The reaction H* + H* → H2(g) (recombinative desorption) at the two atoms of one dimer (Si-H and Si-H) on H-terminated Si0.25Ge0.75(001)-(2×1), pseudomorphically strained to Si (−3.0%) (surface supercell of 2.36 nm²) was studied in HSE06-D3(BJ)//r2SCAN+rVV10 with a ωB97M-V cluster correction (remark: not checked against measurements; one random arrangement of the alloy), where its E_rxn to fully separated products equals 2.26 eV, its ΔE_rxn (adsorbed products, before desorption) equals 2.18 eV and its desorption energy of the gaseous product equals 0.08 eV.

The reaction N-H* + Hf(NEtMe)4 → N-Hf(NEtMe)3* + HNEtMe (Hf(NEtMe)4 = tetrakis(ethylmethylamido)hafnium) on non-crystalline Si3N4 with 4.3 surface NH2 and 4.3 surface NH per square nanometer (supercell area of 2.33 nm²) was studied in r2SCAN+rVV10 (remark: one patch of a glass that a learned potential made; the slab has a lower form), where its Bader charge on the reacting H atom in the transition state equals 0.47 e and its Bader charge on the reacting Hf atom in the transition state equals 2.44 e.

Within r2SCAN meta-GGA, a freestanding 0.61-nm-thick (111)-oriented thin film of CoSi2 [Fm-3m, cubic] (conduction along [1-21] at 300 K, slab of 6 atomic layers cleaved to leave Si 0.77 Å above the underlying Co plane on each face, ordered array of 8.2 N adatoms per nm² on the upper face) (remark: not checked against measurements; the adsorbed layer is unstable against desorbing as molecules) is found to have a ballistic conductance per unit width at E − E_F = -0.2 eV of 6.32 G₀/nm, a ballistic conductance per unit width at E − E_F = -0.1 eV of 5.79 G₀/nm, a ballistic conductance per unit width at E − E_F = +0.1 eV of 4.72 G₀/nm and a ballistic conductance per unit width at E − E_F = +0.2 eV of 4.07 G₀/nm.

Within ωB97M-V/SMD//B3LYP-D4 with no outer waters, the formation of [Al(C7H4O3)(H2O)4]⁺ from [Al(H2O)6]³⁺ and C7H4O3²⁻ in aqueous solution with release of 2 H2O (ligand, in any protonation state: salicylate) (remark: this method missed its lab check; the method's mean absolute error on like measurements is 8.1 log units) is found to have a decadic logarithm of the complexation constant at 25 °C of 34.7 and a standard reaction free energy ΔG° at 25 °C of -197.9 kJ mol⁻¹.

Within B2GP-PLYP-D3(BJ)//ωB97X-D3(BJ), the gas-phase dissociative ionization e⁻ + 4-MeOC6H4NH2 → C7H8NO⁺ (SMILES COc1ccc([NH])cc1) + H + 2 e⁻ (parent molecule: 4-methoxyaniline) (remark: this method's mean absolute error is over its lab check's limit) is found to have a thermodynamic threshold energy at 0 K of 10.68 eV.

Within r2SCAN+rVV10//rev-vdW-DF2, the reaction CH3CH2CH2CH2* → CH3CH2CHCH2* + H* on Ru(10-11) (remark: not checked against measurements) is found to have a reaction energy for separately adsorbed reactants and products of -0.57 eV.

an isolated C⁰–Sr⁰ atom pair (lowest state found, impact parameter b = 0, vs. E_cm) was studied in scalar-relativistic ωB97M-V (remark: not checked against measurements), where its minimum internuclear distance at a collision energy of 1 eV equals 1.688 Å, its minimum internuclear distance at a collision energy of 3 eV equals 1.520 Å, its minimum internuclear distance at a collision energy of 10 eV equals 1.286 Å, its minimum internuclear distance at a collision energy of 30 eV equals 1.063 Å, its minimum internuclear distance at a collision energy of 100 eV equals 0.825 Å and its minimum internuclear distance at a collision energy of 300 eV equals 0.602 Å.

Within DFT (PBEsol), SrHg2In2 [I4/mmm, tetragonal] (DFT-r2SCAN optimised crystal structure) is found to have an a-axis ρ₀λ figure of merit in the constant-mean-free-path approximation of 12.9 ×10⁻¹⁶ Ω m², a ρ₀λ product along c (constant mean free path approximation) of 18.4 ×10⁻¹⁶ Ω m² and a ρ_0λ from the directionally averaged conductivity in the constant-mean-free-path approximation of 14.3 ×10⁻¹⁶ Ω m².

Within ωB97M-V//ωB97X-D3(BJ), gaseous Sn(SiH3)⁺ (cation of: (silyl)tin) is found to have a spin multiplicity of the ground state of 1.

The I_1 stacking fault on (0001) in GaN [P6_3mc, hexagonal] (electron concentration 2×10²⁰ cm⁻³) was studied in LDA on r2SCAN geometries (remark: not checked against measurements), where its fault energy per unit area equals 16.9 mJ/m².

Within HSE06 hybrid DFT, an Al-on-N antisite defect in AlN (charge -1, spin 1/2, about Cs symmetry, nucleus: Al with 3 N at 1.91 to 1.92 Å and 1 Al at 2.27 Å, 2.27 Å from the atom with the most spin) (remark: the isotropic part lacks core polarization) is found to have an isotropic component of the aluminum-27 hyperfine interaction of -24.2 MHz and a ²⁷Al anisotropic hyperfine constant b (A∥ = a + 2b) of -1.10 MHz.

the unimolecular decomposition of the free CdBr cation to Br + Cd⁺ was studied in ωB97M-V//ωB97X-D3(BJ) (remark: not checked against measurements), where its energy of dissociation at 0 K equals 1.94 eV.

a Si•(Si₂O) dangling bond near the SiO2/Si0.75Ge0.25(001) interface with the Si0.75Ge0.25 held to the Si in-plane lattice (0.7 Å into the Si0.75Ge0.25 from interface 2, total charge 0, reaction: Si-H + HF → Si-F + H2) was studied in r2SCAN + harmonic transition-state theory (remark: one path at one site in one model; an end point may not be fully relaxed; the products have a lower arrangement; only H's modes are counted; no tunnelling; not checked against measurements), where its reverse-rate isotope ratio, H over D, at T = 125 °C equals 2.2 and its reverse-rate isotope ratio, H over D, at T = 400 °C equals 2.0.

an O vacancy near the interface of amorphous HfO2 on amorphous SiO2 (1.5 Å into the amorphous SiO2 from interface 1, total charge +1, reaction: H in the O vacancy → the vacancy + H on a nearby anion) was studied in HISS (remark: one path at one site in one model; may include a change elsewhere in the stack; not checked against measurements), where its E_a (forward) equals 2.74 eV, its E_TS − E_FS equals 0.52 eV and its reaction energy (negative = exothermic) equals 2.22 eV.

Within ωB97M-V//ωB97X-D3(BJ), gaseous BCl2(O2CH) (name: dichloro(formato)borane) is found to have an E(cation//cation) − E(cation//neutral) of -0.96 eV.

Within DFT (PBEsol), the band of the twist of CH2 bonded to C and N (3 modes per cell) at the reacting site after the step Si-H* + Hf(NEtMe)4 → Si-Hf(NEtMe)3* + HNEtMe on dimerized Si(100) slab (2×1 reconstruction, one terminal H per dimer atom) (simulation cell of 1.2 nm²) (remark: not checked against measurements; the product may have lower forms; rough, from few k-points) is found to have an IR intensity per cell summed over both in-plane directions of 32 km/mol.

One O atom captured by the N monovacancy in TaN [P-6m2, hexagonal] (O coordinated by 6 Ta and 8 N, vacancy formation energy included, O referenced to O2 gas and removed N to elemental N) was studied in r2SCAN meta-GGA (remark: not checked against measurements), where its E_sol (no ZPE) equals -0.70 eV and its E_sol (with ZPE) equals -0.67 eV.

Within HSE06 ΔSCF on r2SCAN+rVV10 geometries, a surface O atom (bonded to Si, and to Hf of the adsorbate; 0.3 Å below the adsorbate-free surface's top heavy atom) beside the adsorbed product of the step O-H* + Hf(NEt2)4 → O-Hf(NEt2)3* + HNEt2 on α-cristobalite SiO2(101) with 4.9 single silanols per nm² (coverage 0.61 per nm²) (remark: its lab check passed, but had no case like this; the product may have lower forms) is found to have an O 1s core ionization energy (relative to the vacuum level of the surface with no adsorbate, calibrated using one experimental peak) of 536.23 eV and an O 1s CLS relative to the substrate component of -1.72 eV.

Within r2SCAN+rVV10, a freestanding (010)-oriented HfO2 thin film 6 cation layers thick, cut from the ferroelectric orthorhombic Pca2_1 phase (polar along c, both faces bare) (remark: not checked against measurements; rough) is found to have a triplet energy relative to the singlet of 4.9 eV.

the gas-phase reaction TaF4(OiPr) → TaF4 + OiPr was studied in a collision-limit estimate on r2SCAN-D4//PBE0-D3(BJ) (remark: not checked against measurements), where its maximum possible log10 k∞ at 200 °C, k∞ in s⁻¹ equals -29.8, its maximum possible log10 k∞ at 300 °C, k∞ in s⁻¹ equals -21.3 and its maximum possible log10 k∞ at 400 °C, k∞ in s⁻¹ equals -15.3.

Within r2SCAN + dilute-defect thermodynamics, Sc on Si's site in ScSi [Cmcm] (remark: not checked against measurements) is found to have an E_f^eff (300 °C, stoichiometric) of 4.17 eV, an apparent defect formation energy at 300 °C, 0.2 at.% excess Sc of -0.06 eV and an apparent defect formation energy at 300 °C, 0.2 at.% excess Si of 7.16 eV.

Within RPBE, Sc_Al–V_Al defect complex in ScAl [Pm-3m, cubic] (remark: not checked against measurements) is found to have a binding energy (Al vacancy and Sc on Al's site, energy cost of separating the pair) of -0.02 eV.

Within PBE0-D3(BJ)//ωB97X-D3(BJ), the gas-phase dissociative ionization e⁻ + SiMe2(NH2)2 → SiMe(NH2)2⁺ + CH3 + 2 e⁻ (remark: not checked against measurements) is found to have a thermodynamic threshold energy at 0 K of 9.27 eV.

An O atom (bonded to 1 In and 2 Ga; to 2 In and 2 Ga without the defect; 3.35 Å from the defect) at an O vacancy holding one H (charge -1; as H on metal; the missing O was bonded to 3 In and 1 Ga; nearest metals In at 1.7 Å, Ga at 2.2 Å, In at 2.2 Å, Ga at 2.5 Å and Ga at 3.5 Å) in In-Ga-O in the amorphous phase (In:Ga at. ratio 2:1) was studied in HSE06 on r2SCAN geometries (remark: such values missed their lab check; a learned potential made the glass; metals trap two of the electrons, and in HSE06 such forms are almost never as stable as charge +1), where its ¹⁷O NMR quadrupolar coupling parameter C_Q equals 5.13 MHz.